Computed values

1. orthorhombic AgCa₂Si₃ in Fmmm: r2SCAN meta-GGA shear modulus 49.1 GPa, Young's modulus 119 GPa, Poisson ratio 0.21, density 3.51 g/cm³, hydrostatic bulk modulus 62.8 GPa, universal anisotropy index 0.88
2. monoclinic Ga₂Se₅ in C2/m: r2SCAN+rVV10 bulk over shear modulus 1.49, longitudinal sound speed 2.98 km/s, transverse sound speed 1.77 km/s, mean sound speed 1.96 km/s, Debye temperature 200 K, minimum lattice thermal conductivity 0.43 W/(m K)